Calculated properties

r2SCAN-L run on monoclinic Hf1 N2 Se1 Ti1 (C2/m, no. 12) (remark: doubtful: it includes the strain energy of another functional's geometry) finished: mixing energy relative to Ti2N2Se and Hf2N2Se in the P-3m1 structure = 17.82 meV/atom